First-principles data

| compound | space group | theory | bulk modulus B [GPa] |
|---|---|---|---|
| HfTa₂NbC₄ | R3m, #160 | PET-MAD-S 1.6 (machine-learned potential) | 250 |
| ThPb2 | P4/nmm | DFT-r2SCAN | 65 |